First-principles data

With HSE06, we obtain for Ag4Au3 [Immm] a calculated band gap of 0.0 eV.